{"formula": "C14 Laves phase Fe2Ti", "sg": "P63/mmc, hexagonal", "case": "point defect Mo(Fe) (site 2 of 2), 12.5% Mo substitution", "xc": "PBE", "remark": "doubtful: the average over energy may be far from the value at the Fermi level itself, and can even change the other way", "average DOS within approximately ±0.4 eV of the Fermi level [states/eV per atom]": 1.149}